Computed values

AgBi3 [Pm-3m] by DFT-PBEsol => density of states within about 0.2 eV of the Fermi level 0.751 states/eV per atom
ZrSiGe$_2$ [#115] by revPBE => density of states within about 0.2 eV of the Fermi level 0.574 states/eV per atom, mean Fermi velocity 3.038 10⁵ m/s
MoAl [R-3m] by r²SCAN+rVV10 => density of states within about 0.2 eV of the Fermi level 0.589 states/eV per atom, mean Fermi velocity 6.149 10⁵ m/s
HfNbO4 [P-4m2], at 10 GPa by revPBE => density of states within about 0.2 eV of the Fermi level 0.654 states/eV per atom